First-principles data

(0001)-oriented α-Al2O3 with its surface hydroxylated to 15.3 bridging OH per nm², C atom (in a molecule with no bond to the surface; bonded to 3 H and C; one of 6 alike) of intact adsorbed SiH2(NHtBu)2, at a coverage of 0.73/nm² / r²SCAN on r²SCAN+rVV10 geometries / Bader charge of C (ground state) 0.00 e / Bader charge of C (with the core hole, counting its charge) -1.09 e / adsorbate's gain of Bader electrons with the core hole (which overstates the charge transfer) 0.07 / range of the initial-state C 1s shifts over the like atoms (highest less lowest) 0.21 eV
clean (100) surface of TiN, C atom (in C4H12HfN2; bonded to 3 H and N; C-N 1.44 Å) of the adsorbed product of the step Hf(NMe2)3* → Hf(NMe2)2* + NMe2* (earlier: Hf(NMe2)4 dissociates at its bond to NMe2), at a coverage of 0.86/nm² / r²SCAN on r²SCAN+rVV10 geometries (remark: the program warned about the relaxation's electronic state; the product may have lower forms; the hole is probably overscreened in this small cell) / Bader charge of C (with the core hole, counting its charge) -0.75 e / adsorbate's gain of Bader electrons with the core hole (which overstates the charge transfer) 0.70
a-HfO2 (6.7 OH/nm²), C atom (in C12H33HfN4; bonded to 2 H, N and C; C-N 1.45 Å, C-C 1.52 Å; one of 3 alike) of reacted Hf(NEtMe)4 (turned into C12H33HfN4 (with H from the slab, on O)), at a coverage of 0.42/nm² / r²SCAN on r²SCAN+rVV10 geometries (remark: one small patch, and a learned potential made the glass; other products may be lower) / Bader charge of C (ground state) 0.47 e / Bader charge of C (with the core hole, counting its charge) -0.71 e / adsorbate's gain of Bader electrons with the core hole (which overstates the charge transfer) 0.07 / range of the initial-state C 1s shifts over the like atoms (highest less lowest) 0.25 eV
4H-CSi in P63mc, P atom occupying a Si lattice site complexed with a Cl atom occupying a C lattice site, 4H phase, q = 0, C and Si lattice sites with 4 C–Si distances of 1.88–1.90 Å and 4 Si–C distances of 1.89–1.90 Å, respectively / DFT-r2SCAN / Bader charge of C (mean over 3 atoms 2.2 Å from the defect's centre) -2.49 e / Bader charge of Si (mean over 2 atoms 2.9 Å from the defect's centre) 2.73 e / Bader charge of Si (one atom 3.3 Å from the defect's centre) 1.94 e / Bader charge of C (mean over 4 atoms 3.4 Å from the defect's centre) -2.74 e / Bader charge of Si (mean over 3 atoms 3.6 Å from the defect's centre) 2.73 e / Bader charge of C (mean over 3 atoms 4.1 Å from the defect's centre) -2.73 e